Calculated properties

At the r2SCAN+rVV10 level, the reaction O-[C4H12NSi]* + Ru(acac)3 → O-Ru(acac)2* + [C4H12NSi]acac (Ru(acac)3 = tris(acetylacetonato)ruthenium) at a full inhibitor layer of bis(dimethylamino)dimethylsilane (bound by SiMe2(NMe2)2 + H* → SiC4H12N* + C2H7N; 2.1 per nm²) on amorphous SiO2 with 4.1 OH/nm² (1.45 nm² supercell) (remark: one patch of a glass that a learned potential made; the slab has a lower form) shows a QTAIM charge of the reacting Si atom at the transition state of 3.10 e and a QTAIM charge of the reacting Ru atom at the transition state of 1.66 e.
According to r2SCAN+rVV10, the reaction [C6H4N3]* + HfCp(NMe2)3 → NMe2* + [C6H4N3]Hf(C5H5)(NMe2)2 (HfCp(NMe2)3 = (cyclopentadienyl)tris(dimethylamido)hafnium) at a full inhibitor layer of benzotriazole (bound by benzotriazole + NH2* → C6H4N3* + NH3; 3.4 per nm²), less one molecule per cell, on amorphous Si3N4 with 4.3 NH2 and 4.3 NH per nm² (1.16 nm² cell) (remark: one patch of a glass that a learned potential made; the slab has a lower form) has a QTAIM charge of the reacting Si atom at the transition state of 3.05 e and a QTAIM charge of the reacting Hf atom at the transition state of 2.38 e.
According to r2SCAN+rVV10, the reaction O-[C6H15Si]* + MoO2Cl2 → O-MoOCl2(O[C6H15Si])* at a full inhibitor layer of butyl(dimethylamino)dimethylsilane (bound by SiMe2(nBu)(NMe2) + H* → SiC6H15* + C2H7N; 2.7 per nm²) on amorphous Al2O3 with 7.2 OH/nm² (1.11 nm² supercell) (remark: an unconfirmed saddle; one patch of a glass that a learned potential made; the slab has a lower form) has a QTAIM charge of the reacting Si atom at the transition state of 3.04 e and a QTAIM charge of the reacting Mo atom at the transition state of 2.47 e.
At the r2SCAN+rVV10 level, the etch step F2(g) → F (near the surface, with no covalent bond to it) + F (on its neighbour Si), with the surface's C-Si parted (the first reaction of F2 near the C-Si back bond of (*Si)3CF) on 4H-SiC(000-1), with one F on each top C atom (0.98 nm² cell) (remark: on the hexagonally stacked one of this polytype's two terraces) shows a Bader atomic charge of the reacting silicon atom in the transition-state structure of 2.83 e and a Bader atomic charge of the reacting carbon atom in the transition-state structure of -1.55 e.
According to r2SCAN+rVV10, the reaction SiMe3Cl → SiC3H9* + Cl* (SiMe3Cl = chlorotrimethylsilane) on clean tungsten (110) surface (1.13 nm² supercell) has a QTAIM charge of the reacting Si atom at the transition state of 2.66 e and a QTAIM charge of the reacting Cl atom at the transition state of -0.75 e.
At the r2SCAN+rVV10 level, the reaction O-[C4H12NSi]* + MoO2Cl2 → O-MoOCl2(O[C4H12NSi])* at a full inhibitor layer of bis(dimethylamino)dimethylsilane (bound by SiMe2(NMe2)2 + H* → SiC4H12N* + C2H7N; 2.0 per nm²), less one molecule per cell, on amorphous TiO2 with 4.1 OH/nm² (1.46 nm² supercell) (remark: one patch of a glass that a learned potential made) shows a QTAIM charge of the reacting Si atom at the transition state of 3.07 e and a QTAIM charge of the reacting Mo atom at the transition state of 2.58 e.